Simulation summary

According to r2SCAN+rVV10, tetragonal (P42/nmc) ZrO2 with Sr on 6.25% of the cation sites and compensating vacancies on 3.12% of the O sites (clamped to the polar phase's (001) plane at 0% biaxial strain, in its own lowest orientation, one quasi-random Zr30Sr2O62 cell) (remark: the tetragonal cell is distorted, and is tetragonal only on average) has a mean in-plane stress (tensile positive) of 0.7 GPa.